r2SCAN ΔSCF predicts that an O atom (neighbours Zn at 1.90 Å (which has 4 O), Zn at 1.91 Å (3 O), Zn at 1.93 Å (4 O); 2.94 Å from the defect) at an O vacancy holding two H (charge 0; as two H on metals; the missing O was bonded to 1 Ga and 3 Zn; nearest metals Zn at 1.6 Å, Ga at 1.9 Å, Zn at 1.9 Å, Zn at 3.0 Å and Zn at 3.2 Å) in a-Ga-Zn-O (cation ratio Ga:Zn = 1:2) (remark: not checked against measurements; a learned potential made the glass) has an O 1s BE shift vs. mean O BE of the defect-free film of -1.16 eV.